First-principles data

Within HSE06 (partly with r2SCAN force constants) + T-matrix and Boltzmann transport, a substitutional magnesium impurity at the carbon site (MgC) in 3C-SiC (1×10²⁰ cm⁻³ neutral defects, magnesium relaxed off-site into a vacancy–interstitial-like configuration) (remark: the same calculation in r2SCAN missed its lab check; may not be converged in the phonon mesh; from a small supercell, whose images affect the defect strongly) is found to have a κL (300 K, defect mass perturbation only) of 481 W/mK and a phonon thermal conductivity at room temperature with defect-induced force-constant changes but no mass difference of 189 W/mK.